Calculated properties

SnReTe₄ [P2/m] | WC | N(E) within ~0.2 eV of E_F: 0.541 states/eV per atom
TaWMo₂P₄ [Pmm2] | DFT-PBEsol | cell volume per atom: 14.5 Å3/atom
PtPd3CuAl3 [P4mm], -3.6% biaxial strain in the (100) plane | DFT-r2SCAN | N(E) within ~0.2 eV of E_F: 0.376 states/eV per atom | average in-plane stress (σ_xx + σ_yy)/2 (tensile > 0): -1.670 GPa
GaAl₅N₃P₃ [Cm], under biaxial strain of -1% in the (001) plane | DFT-PBEsol | cell volume per atom: 14.6 Å3/atom
Hg₆S₅Se [P3m1] | Stillinger-Weber (force field) | shear modulus (VRH average): 23.18 GPa | Young's modulus (Voigt–Reuss–Hill average): 62.20 GPa | elastic constant C11: 98.23 GPa | elastic constant C12: 51.55 GPa | elastic constant C13: 46.58 GPa | elastic constant C33: 102.7 GPa
Ta₂NbCN₂ [Pm] | rVV10 | E_f: -0.89 eV atom⁻¹
La₂CdGeO₆ [P4/mmm] | DFT-PBEsol | cell volume per atom: 13.0 Å3/atom
NbMoS₄ [P6̄m2] | PBE+D3(BJ) | cell volume per atom: 17.9 Å3/atom
CaMgB₈ [Pmn2₁] | PET-OMat-S (machine-learned potential) | lowest ω_opt(Γ) (< 0 if imaginary): 123.7 cm⁻¹
HfTi₃O₈ [C2/m], under biaxial strain of +3.6% in the (001) plane | DFT-PBEsol | calculated minimum direct energy gap: 1.794 eV
Ga₅AlAs₆ [R3] | PET-MAD-S 1.6 (machine-learned potential) | elastic constant C44: 32.87 GPa
TaNbV₂O₈ [P1̄], ferromagnetic | DFT-r2SCAN (remark: doubtful: it includes the strain energy of another functional's geometry) | E_f: -2.90 eV atom⁻¹
TaSi₅C₅Sn [P3] | PET-OMat-S (machine-learned potential) | lowest ω_opt(Γ) (< 0 if imaginary): 138.9 cm⁻¹
LiPbAs [P4₂/mmc] | DFT-PBE | lowest ω_opt(Γ) (< 0 if imaginary): -114.1 cm⁻¹
RbPbI₂Br [Pmmm], under 6 GPa | optB88-vdW | cell volume per atom: 35.9 Å3/atom
Ga2AlAs3 [Cm] | DFT-PBE | effective mass of electrons: 0.04 m₀
GaSbP₆ [R3m] | DFT-PBEsol | cell volume per atom: 18.7 Å3/atom
15R-SiC, under biaxial strain of -1.2% in the (0001) plane | Vashishta (force field) | strain energy per atom: 4.348 meV atom⁻¹ | average in-plane stress (σ_xx + σ_yy)/2 (tensile > 0): -5.772 GPa
InAl₃B₂N₆ [P3m1], using the GaAl₃B₂N₆ cell parameters | HSE06@PBE | calculated electronic band gap: 2.34 eV
1T-PtSe₂ [P3̄m1], under biaxial strain of -1% in the (0001) plane | rev-vdW-DF2 | N(E) within ~0.2 eV of E_F: 0.211 states/eV per atom | mean Fermi speed: 3.956 10⁵ m/s | strain energy per atom: 2.258 meV atom⁻¹ | average in-plane stress (σ_xx + σ_yy)/2 (tensile > 0): -1.712 GPa
ZrTiWSi₆ [P2], under biaxial strain of +0.75% in the (001) plane | PET-OMAD-S (machine-learned potential) | cell volume per atom: 14.5 Å3/atom
Mn2Rh2SbAs3 [Pm] | DFT-PBE | N(E) within ~0.4 eV of E_F: 0.590 states/eV per atom | largest local magnetic moment (spin contribution): 1.633 μ_B
Pt₃Pd₅ [Cmm2], under biaxial strain of +1% in the (001) plane | MACE-MPA-0 (machine-learned potential) | cell volume per atom: 15.6 Å3/atom
ZrMoN₂ [P6̄m2], under biaxial strain of +1% in the (0001) plane | DFT-PBEsol | strain perpendicular to the (0001) plane: -0.534 %